compound  space group  system  method  result
Co3Ti  I4/mmm, #139  compare: mixture  LDA against the same mixture relaxed again  E(compound) − E(competing-phase mixture) in DFT-LDA -33 meV atom⁻¹
TiInN2  Pna21, #33  -  r2SCAN meta-GGA  D_calc 5.57 g/cm^3; energy above the convex hull of competing phases 337 meV atom⁻¹; E_coh 4.87 eV per atom; DOS(E_F) 0.32 per eV per atom
Fe2O5As  Pnma, #62  -  r²SCAN+U  maximum altermagnetic spin splitting 0.06 eV; average altermagnetic spin splitting 0.004 eV; energy gain of the most stable altermagnetic configuration over the lowest non-altermagnetic one 15.4 meV per magnetic atom
La2O2Se  P-3m1, #164  -  r²SCAN+rVV10  D_calc 6.27 g/cm^3; energy above the convex hull of competing phases -113 meV atom⁻¹; E_coh 6.80 eV per atom